{"compound": "4H-SiC", "system": "fluorine–fluorine complex (F_i–F_i)", "method": "r2SCAN", "transition level above valence band (0/-2) [eV]": 1.58}
{"compound": "Ca3WO6", "space_group": "R-3", "system": "interstitial W", "method": "HSE06", "transition level above valence band (+6/+5) [eV]": 1.76, "transition level below conduction band (+6/+5) [eV]": 3.11, "transition level above valence band (+3/+2) [eV]": 2.68, "transition level below conduction band (+3/+2) [eV]": 2.19, "transition level above valence band (+2/+1) [eV]": 3.54, "transition level below conduction band (+2/+1) [eV]": 1.33}
{"compound": "2H-MoSeS", "space_group": "P63mc", "system": "Se vacancy", "method": "DD-RSH-CAM", "transition level above valence band (0/-1) [eV]": 0.78, "transition level below conduction band (0/-1) [eV]": 0.55}
{"compound": "hexagonal Al2SrO4", "space_group": "P6_3", "system": "chromium-on-aluminum substitution (Cr_Al), on the 6c site with fractional coordinates (0.02, 0.34, 0.31)", "method": "r2SCAN with HSE06 band edges", "transition level above valence band (0/-1) [eV]": 4.84, "transition level below conduction band (0/-1) [eV]": 0.99, "transition level above valence band (-1/-2) [eV]": 5.54, "transition level below conduction band (-1/-2) [eV]": 0.29}